Within r2SCAN+rVV10, NbAu5 [#65] is found to have a calculated E_gap of 0.00 eV.

ZrCo2P2 [P-3m1] (+1% uniaxial strain along [11-20]) was studied in HSE06, where its calculated E_gap equals 0.00 eV.

Mo3S3Se2Te [#156] was studied in rVV10, where its bulk modulus K equals 47 GPa.

RbTl2NbSe4 [#121] was studied in r²SCAN, where its a-axis lattice constant equals 7.938 angstrom, its c-axis lattice parameter equals 8.369 angstrom, its calculated density equals 5.687 g/cm³ and its mean nearest-neighbour distance equals 2.745 angstrom.